First-principles data

LAK on r2SCAN geometries run on amorphous In-Ga-Zn-O (In:Ga:Zn = 1:3:6), Zn atom (bonded to 4 O; to 5 O without the defect; 3.48 Å from the defect) at an O vacancy (charge +2; the missing O was bonded to 1 In and 2 Zn; nearest metals In at 2.1 Å, Zn at 2.3 Å, Zn at 3.0 Å, Ga at 3.3 Å and Zn at 3.4 Å) (remark: such values missed their lab check; a learned potential made the glass) finished: ⁶⁷Zn quadrupole coupling C_Q (eQV_zz/h) = 15.9 MHz
r²SCAN run on a-InGaZnO₄ (low density, 5.53 g/cc), O atom (bonded to 2 In and 1 Ga; 3.34 Å from the defect) at interstitial H (charge -1; as a hydroxyl; nearest metals Zn at 2.3 Å, In at 2.6 Å, Zn at 2.9 Å, In at 2.9 Å and Ga at 2.9 Å) (remark: such values missed their lab check; a learned potential made the glass; metals trap two of the electrons, and in HSE06 such forms are almost never as stable as charge +1) finished: electric quadrupole coupling constant C_Q of the O-17 nucleus = 4.94 MHz, quadrupolar asymmetry = 0.58
r2SCAN+rVV10 run on a single W adatom on W(110) with Pb in a quarter of its top layer (remark: this method missed its lab check on metal adatoms; the adatom is metastable, as it's lower once it enters or rearranges the surface; the added element's arrangement is assumed) finished: adatom adsorption energy E_ads (gas-phase atom as zero, negative if bound) = -5.858 eV
scalar-relativistic r2SCAN run on isolated neutral Pt–Pb diatomic system, lowest electronic state found, spin-unrestricted finished: expectation value of the S² operator with the atoms 1 Å apart = 2.01, expectation value of the S² operator with the atoms 1.1 Å apart = 2.01, expectation value of the S² operator with the atoms 1.2 Å apart = 2.01, expectation value of the S² operator with the atoms 1.3 Å apart = 2.01, expectation value of the S² operator with the atoms 1.4 Å apart = 2.01, expectation value of the S² operator with the atoms 1.5 Å apart = 2.01
optB86b-vdW on r2SCAN geometries run on ZrN [Fm3̄m], vacancy-assisted Co migration, on Zr's site, paired with a vacancy of Zr, rich limits set by the pure elements or spontaneous vacancies, ignoring other compounds (remark: the same calculation in r2SCAN missed its lab check; diffusion in real samples may be far faster) finished: Q with thermal equilibrium vacancies (Zr-rich limit) = 5.40 eV, Q with thermal equilibrium vacancies (N-rich limit) = 2.58 eV
HSE06 on r2SCAN geometries run on a-GaZnO (Ga:Zn = 1:1), O atom (bonded to 2 Ga and 1 Zn; 2.73 Å from the defect) at interstitial H (charge +1; as a hydroxyl; nearest metals Ga at 2.3 Å, Zn at 2.3 Å, Ga at 2.4 Å, Ga at 2.6 Å and Zn at 2.8 Å) (remark: such values missed their lab check; a learned potential made the glass) finished: electric quadrupole coupling constant C_Q of the O-17 nucleus = 4.92 MHz
r2SCAN + one-dimensional multiphonon theory with HSE06 coupling run on monoclinic HfO₂ [P2₁/c], C-H pair (C_O–Hᵢ), on the O site with 4 Hf neighbours at a mean 2.20 Å, net spin 1 μB at charge 0 and 0 μB at charge -1, in a metastable form at charge 0 (remark: one charge is never the lowest (negative U); the host also self-traps holes; from an extrapolated curve; other routes probably dominate; such values missed their lab check badly, and real capture can be far faster) finished: hole capture cross section by direct multiphonon emission at 300 K for the defect in charge state -1 = 1.8e-16 cm²
RPBE//rev-vdW-DF2 run on cyclo[CH₂CH₂CH₂CHCH₂CH₂CHCH]* on Cu(111) (remark: the same calculation in rev-vdW-DF2 missed its lab check) finished: E_f (vs. CH₄(g), H₂(g)) = 10.07 eV
optB88-vdW//r2SCAN+rVV10 run on a-Si₃N₄ slab terminated by NH₂ (4.3 nm⁻²) and NH (4.3 nm⁻²), reaction N-H* + HfCp(NMe2)3 → N-Hf(C5H5)(NMe2)2* + HNMe2 (HfCp(NMe2)3 = (cyclopentadienyl)tris(dimethylamido)hafnium) at a full inhibitor layer of acetylacetone (enol) (bound by Hacac + NH2* → C5H7O2* + NH3; 3.4 per nm²), less one molecule per cell,, 1.16 nm² cell (remark: not checked against measurements; its edge-sharing tetrahedra may be unusually reactive; one patch of a glass that a learned potential made; the slab has a lower form) finished: reaction energy to the fully separated products, referenced to the separated reactants = 0.52 eV
r2SCAN+rVV10 on r2SCAN geometries run on isolated Na atom dissolved in a-SiOₓ of composition x = 1.5, Fermi level at mid-gap (remark: not checked against measurements; the glass is a bond-switching model) finished: q of the most stable charge state = 1 e
GGA-PBEsol run on Y-substituted polar orthorhombic Hf₀.₅Zr₀.₅O₂ with Y on 6.25% of cation sites and 1.56% of the O sites vacant to compensate it, (001) film at +2% biaxial strain, one quasi-random Hf15Zr15Y2O63 cell, single domain, axis 1 the long one and 3 along the polarization as counted from fluorite (remark: not checked against measurements) finished: piezoelectric modulus d33,f of a laterally clamped film along the surface normal = -5.76 pm/V
optB88-vdW//rev-vdW-DF2 run on CHC adsorbed on Al-terminated θ-CuAl2(001) precovered with 13.7 O per nm², 1.46 nm² cell (remark: the same calculation in rev-vdW-DF2 missed its lab check on clean surfaces; the surface itself rearranges; the layer rearranges into a lower form than its reference; the layer has a lower arrangement that the search missed; may include a further rebuilding of the surface) finished: E_f (vs. CH₄(g), H₂(g)) = 2.99 eV, change in adsorption energy relative to the clean surface (positive = weaker binding) = -0.12 eV
ωB97M-V//PBE0-D3(BJ) run on gas-phase reaction Ba(OtBu)2 → Ba(OH)(OtBu) + Me2C=CH2 (remark: not checked against measurements) finished: one-step enthalpic barrier at 298 K = 252.6 kJ mol⁻¹, single-step barrier height in Gibbs free energy at 298 K and 1 bar = 255 kJ mol⁻¹, single-step barrier height in Gibbs free energy at 500 K and 1 bar = 256 kJ mol⁻¹, single-step barrier height in Gibbs free energy at 700 K and 1 bar = 258 kJ mol⁻¹
transition-state theory on HSE06-D3(BJ)//r2SCAN+rVV10 run on Cu2O(100) with 5.6 bridging OH per nm² (a model of copper's native oxide), reaction O-H* + MoCl5 → O-MoCl4* + HCl at a full inhibitor layer of aniline (bound by aniline + OH* → C6H6N* + H2O; 4.2 per nm²), 1.43 nm² cell, gas at 10 Pa (remark: not checked against measurements; its electronic state is in doubt; the adsorbed precursor is ionized, so this holds only at about one per cell; with estimated vibrations) finished: log k (base 10, k in s⁻¹) for the surface reaction from the adsorbed state at 400 °C = -3.7
optB86b-vdW on r2SCAN geometries run on Al3Sc [Pm-3m], Zn on Sc's site, rich limits set by the pure elements or spontaneous vacancies, ignoring other compounds (remark: not checked against measurements) finished: solution energy of Zn under Al-rich conditions, relative to bulk Zn = 0.81 eV, solution energy of Zn under Sc-rich conditions, relative to bulk Zn = 2.73 eV
r2SCAN+rVV10 run on Zn and Ta co-doped wurtzite AlN (33.3% and 16.7% of cation sites, respectively), stress-free, one quasi-random Al24Zn16Ta8N48 cell finished: average Born dynamical charge of Al transverse to the c axis = 2.72 e, mean Born effective charge of aluminum parallel to the c axis = 2.84 e, average Born dynamical charge of Ta transverse to the c axis = 3.98 e, mean Born effective charge of tantalum parallel to the c axis = 4.93 e, average Born dynamical charge of Zn transverse to the c axis = 1.87 e, mean Born effective charge of zinc parallel to the c axis = 1.99 e
r2SCAN-D4//ωB97X-D3(BJ) run on gas-phase dissociative ionization e⁻ + SbH2(NHMe) → SbH(NHMe)⁺ + H + 2 e⁻ (remark: not checked against measurements) finished: 0 K thermochemical threshold energy = 9.58 eV
r2SCAN-D4//ωB97X-D3(BJ) run on gas-phase dissociative electron attachment e⁻ + MoCp2Cl2 → MoCpCl2 + Cp⁻ (remark: not checked against measurements) finished: 0 K thermochemical threshold energy = 0.65 eV
HSE06 on r2SCAN geometries run on amorphous In-Ga-Zn-O (In:Ga:Zn = 3:2:1), O atom (bonded to 3 In; 3.08 Å from the defect) at an O vacancy holding one H (charge +1; as H on metal; the missing O was bonded to 2 In, 1 Ga and 1 Zn; nearest metals Ga at 1.9 Å, Zn at 2.5 Å, In at 2.7 Å, In at 3.1 Å and In at 3.6 Å) (remark: such values missed their lab check; a learned potential made the glass) finished: electric quadrupole coupling constant C_Q of the O-17 nucleus = 5.43 MHz
transition-state theory on rev-vdW-DF2//r2SCAN+rVV10 run on a-SiO₂ slab with 4.1 surface OH per nm², reaction [C2H3O2]* + Hf(OtBu)4 → OtBu* + [C2H3O2]Hf(OtBu)3 (Hf(OtBu)4 = tetrakis(tert-butoxo)hafnium) at a full inhibitor layer of acetic acid (bound by AcOH + OH* → C2H3O2* + H2O; 3.4 per nm²), less one molecule per cell,, 1.45 nm² cell, gas at 10 Pa (remark: not checked against measurements; one patch of a glass that a learned potential made; the slab has a lower form; with estimated vibrations) finished: log k (base 10, k in s⁻¹) for the surface reaction from the adsorbed state at 250 °C = 2.8
scalar-relativistic CCSD(T) run on isolated neutral H–Zr diatomic system, lowest electronic state found, relative to the separate atoms (remark: not checked against measurements) finished: interaction energy ΔE_int at 0.6 Å = 64.67 eV, interaction energy ΔE_int at 0.7 Å = 38.41 eV, interaction energy ΔE_int at 0.8 Å = 23.21 eV, interaction energy ΔE_int at 0.9 Å = 14.04 eV, interaction energy ΔE_int at 1 Å = 8.239 eV, interaction energy ΔE_int at 1.1 Å = 4.441 eV
PBEsol on HSE06 geometries run on 4H-SiC [P63mc], interstitial Ta, 4H polytype, charge 0, spin 1/2, about C3v symmetry, nucleus: Si with 4 C at 1.86 to 2.00 Å and 1 Ta at 2.47 Å, 2.47 Å from the atom with the most spin, mean of 3 alike (remark: the isotropic part lacks core polarization) finished: A_iso(²⁹Si) = 2.64 MHz, anisotropic ²⁹Si hyperfine constant b (A∥ = a + 2b) = -1.41 MHz
r2SCAN+rVV10 run on hydroxylated α-Al₂O₃(0001) (15.3 bridging OH/nm²), Ga atom (bonded to 3 F, and to O of the surface) of intact adsorbed GaF3, coverage 0.73 per nm² finished: minimum bond distance r_min(Ga–F) = 1.76 Å, longest Ga-F bond distance = 1.78 Å, interatomic distance of the Ga-O bond (adsorbate to substrate) = 1.88 Å, height z (z = 0 at the top heavy atom of the adsorbate-free surface) = 1.9 Å
r2SCAN+rVV10 run on Al-substituted polar orthorhombic ZrO₂ with Al on 18.8% of cation sites and 4.69% of the O sites vacant to compensate it, stress-free, one quasi-random Zr26Al6O61 cell (remark: the polar phase is strongly distorted) finished: ρ = 5.526 g/cm³, effective polar-mode frequency = 289 1/cm